[r²SCAN] zircon-type AsO4Tm (remark: 4f moments left out): magnetic moment = 0.00 μB/atom
[r²SCAN] NaNbO2 (space group #194): magnetic moment = 0.00 μB/atom
[r²SCAN] O2RbY (space group #166): magnetic moment = 0.00 μB/atom
[r2SCAN+rVV10] RhSbF8 (space group C2/m): magnetic moment = 0.00 μB/atom
[r2SCAN+rVV10] BiGeLaO6 (space group #149): magnetic moment = 0.00 μB/atom
[r2SCAN+rVV10] Cu2LiP2 (space group #139): magnetic moment = 0.00 μB/atom
[r²SCAN] AcRh2Si2 (space group #139): magnetic moment = 0.00 μB/atom
[r2SCAN+rVV10] CaInN (space group #129): magnetic moment = 0.00 μB/atom
[r²SCAN] DyRh3B2 (space group P6/mmm) (remark: 4f moments left out): magnetic moment = 0.00 μB/atom
[r²SCAN] RbNaB2O4 (space group R32): magnetic moment = 0.00 μB/atom
[r²SCAN] As2CsCu2Pd2 (space group #194): magnetic moment = 0.00 μB/atom
[optB86b-vdW] Sc2SiI2 (space group R-3m): magnetic moment = 0.00 μB/atom
[r²SCAN] ClNi2Sc2 (space group #194): magnetic moment = 0.00 μB/atom
[PBE] NbSSi (space group #71): magnetic moment = 0.00 μB/atom
[r²SCAN] LaMg2PdSi (space group I4/mmm): magnetic moment = 0.06 μB/atom
[r²SCAN] CaOSeZn (space group #186): magnetic moment = 0.00 μB/atom
[r²SCAN] normal spinel magnesium indate: magnetic moment = 0.00 μB/atom
[PBEsol] Rb3WO4F (space group I4/mcm): magnetic moment = 0.00 μB/atom
[r²SCAN] monocalcium gallate (CaGa2O4) (space group #13): magnetic moment = 0.00 μB/atom
[r²SCAN] Bi3Ho2Ni2Sb (space group #99) (remark: 4f moments left out): magnetic moment = 0.00 μB/atom
[r2SCAN+rVV10] caesium hydride (CsH) (space group #63): magnetic moment = 0.00 μB/atom
[r²SCAN] Ce2O6Th (space group #164): magnetic moment = 0.00 μB/atom
[r²SCAN] Cs4SbTe11Zr6 (space group #6): magnetic moment = 0.00 μB/atom
[HSE06+D3] AgAl2CuTe4 (space group #115): magnetic moment = 0.00 μB/atom
[PBEsol] KMoNaO4 (space group #43): magnetic moment = 0.00 μB/atom
[HSE06+D3] PbW2O7 (space group Cmc21): magnetic moment = 0.00 μB/atom
[r²SCAN] Na3VO4 (space group I-42m): magnetic moment = 0.00 μB/atom
[r²SCAN] Mg3Ti2O5 (space group R-3m): magnetic moment = 0.00 μB/atom
[r2SCAN+rVV10] wurtzite AlP (space group P63mc): magnetic moment = 0.00 μB/atom
[r²SCAN] Sr3V2O8 (space group R-3m): magnetic moment = 0.00 μB/atom
[r2SCAN+rVV10] thallium hexafluoroaluminate (Tl3AlF6) (space group #87): magnetic moment = 0.00 μB/atom
[r²SCAN] Ca2NdNi4 (space group #166) (remark: 4f moments left out; the magnetic order is undecided): magnetic moment = 0.00 μB/atom